{"compound": "amorphous HfO2 and amorphous SiO2 between TiN(001) electrodes with 1.7 more O per nm²", "system": "added F atom (bonded to 2 Hf at 2.04 to 2.23 Å and 1 Ti at 2.25 Å; 2.1 Å into the amorphous HfO2 from the electrode's outer plane) at F on O's site (2.1 Å into the amorphous HfO2 from the electrode's outer plane) in a stack", "method": "r2SCAN meta-GGA", "remark": "one small model of the interface; the stack has a lower, rebuilt form", "q_Bader(F) in the ground state [e]": -0.81, "electron gain on the core-hole atom in bands within about 1 eV of the Fermi level": 0.00}
{"compound": "amorphous Ga-Zn oxide (Ga:Zn = 1:1)", "system": "O atom (neighbours Ga at 1.80 Å (which has 4 O), Zn at 1.93 Å (4 O), Zn at 1.93 Å (4 O); 3.3 Å from the defect) at an O vacancy holding one H (charge -1; as H on metal; the missing O was bonded to 2 Ga and 1 Zn; nearest metals Ga at 1.9 Å, Zn at 2.1 Å, Ga at 2.6 Å, Zn at 3.0 Å and Zn at 3.1 Å)", "method": "LAK on r2SCAN geometries", "remark": "such values missed their lab check; a learned potential made the glass; metals trap two of the electrons", "electric quadrupole coupling constant C_Q of the O-17 nucleus [MHz]": -4.85, "η (EFG)": 0.62}
{"compound": "In-Ga-Zn oxide (amorphous, 3:2:1 metal atomic ratio)", "system": "In atom (bonded to 5 O; 3.75 Å from the defect) at interstitial H (charge -1; as a hydroxyl; nearest metals Ga at 2.5 Å, In at 2.7 Å, In at 2.9 Å, In at 2.9 Å and In at 3.0 Å)", "method": "r2SCAN meta-GGA", "remark": "such values missed their lab check, which had only other elements; a learned potential made the glass; it may ionize in a larger cell; metals trap two of the electrons, and in HSE06 such forms are almost never as stable as charge +1; includes a lasting rearrangement of the glass", "¹¹⁵In quadrupolar coupling constant C_Q [MHz]": -249, "η (EFG)": 0.64}
{"compound": "hexagonal lanthanum sesquioxide", "space_group": "#164", "system": "Cr dopant on a La site, spin magnetic moments of 0 and 1 μB in charge states +3 and +2, respectively", "method": "r2SCAN meta-GGA", "remark": "this method missed its lab check", "(3+/2+) defect level above the top of the valence band [eV]": 0.73, "(3+/2+) defect level below the bottom of the conduction band [eV]": 3.49}
{"compound": "amorphous fluorinated silicon oxide (SiOF) with 7 at.% fluorine (simulation cell Si36F8O68)", "system": "reaction Si-O + H2S → Si-SH + H-O of one molecule with one Si-O bond, one 1.62 Å Si-O bond singled out for a low TS, attacked Si center bearing 1 F and 3 O, outgoing O attached to 2 Si with its other bond 122° from the one that breaks", "method": "transition-state theory on r2SCAN+rVV10", "remark": "not checked against measurements; the glass is a bond-switching model; no tunnelling or back reaction", "decadic logarithm of the kinetic prefactor in s⁻¹ with the zero-point vibrational term at 900 °C": 12.2}
{"compound": "As2Se3 with an amorphous structure", "system": "one Ar atom, lowest-energy site in one cell, centered 2.69 Å from the nearest atom of the pristine glass, shortest contact Ar–Se 3.35 Å", "method": "r2SCAN on r2SCAN+rVV10 geometries", "remark": "not checked against measurements; a learned potential made the glass", "insertion energy (from the gas phase, negative when bound) [eV]": 0.25}
{"compound": "free-standing (001) slab of monoclinic (P21/c) HfO2 with 6 cation layers", "system": "2×1 cell, bare, doped with 1 N for O and 1 F for O per 53 Å² cell, dopants in the middle layers", "method": "r2SCAN+rVV10", "remark": "not checked against measurements", "mean cation-only coordination number of F": 3, "average nearest-neighbor bond length of F [angstrom]": 2.220, "average Bader effective charge of F [e]": -0.80, "mean cation-only coordination number of N": 4, "average nearest-neighbor bond length of N [angstrom]": 2.120, "average Bader effective charge of N [e]": -1.68}
{"compound": "the reaction CH3CH2CH2* → CH3CHCH2* + H* on Si/Ti-terminated C54-TiSi2(131) (axes a < b < c)", "method": "rev-vdW-DF2", "C-H separation at the saddle point for the dissociating bond [angstrom]": 1.65, "magnitude of the TS imaginary frequency with the slab atoms held fixed [cm⁻¹]": 685, "Q_ads^TS (Bader, net) [e]": -0.50, "ΔZPE‡ (forward) [eV]": -0.18}
{"compound": "gaseous SePhCl", "system": "name: chloro(phenyl)selenium", "method": "ωB97M-V//ωB97X-D3(BJ)", "Se 4p AO contribution to the excess-electron MO (optimized anion) [%]": 64, "Cl 3p AO contribution to the excess-electron MO (optimized anion) [%]": 29, "root-mean-square radius of the excess electron's orbital at the optimized anion geometry [angstrom]": 2.0}
{"compound": "indium zinc oxide (amorphous, 1 In per 2 Zn)", "system": "O atom (bonded to 3 In and 2 Zn; 3.73 Å from the defect) at interstitial H (charge +1; as a hydroxyl; nearest metals Zn at 2.3 Å, In at 2.7 Å, Zn at 2.8 Å, In at 2.9 Å and Zn at 3.0 Å)", "method": "LAK on r2SCAN geometries", "remark": "such values missed their lab check; a learned potential made the glass; includes a lasting rearrangement of the glass", "electric quadrupole coupling constant C_Q of the O-17 nucleus [MHz]": 2.19}
{"compound": "the aqueous cleavage of the Ge-O bond of Ge(GeH3)3-OGeH3 (a cluster model of germanium's native oxide) by HCl", "system": "3 further explicit waters, etchant at 1 mol/L, its parts already together, associative path", "method": "LC-ωPBE-D3(BJ)/SMD//B3LYP-D4", "remark": "this method missed its lab check", "free energy of the pre-reaction complex with respect to the isolated reactants at 25 °C [kJ/mol]": 3.2, "G(adduct intermediate) − G(separated reactants) at 25 °C [kJ/mol]": -7.9, "ΔG(separated reactants → product complex) at 25 °C [kJ/mol]": -12.7}
{"compound": "aluminium antimonide", "space_group": "#216", "system": "primary Sb recoil, E_PKA = 10.9 eV, single run, coordination 4 Al, 144-atom box, 0 K, recoil angle ≈3° to [-1-1-1] and 3° to a PKA-to-neighbor bond vector, impact parameter b = 0.1 Å for Al 2.7 Å ahead", "method": "HSE06 on r2SCAN geometries", "remark": "not checked against measurements", "stored defect energy after relaxation [eV]": 4.92}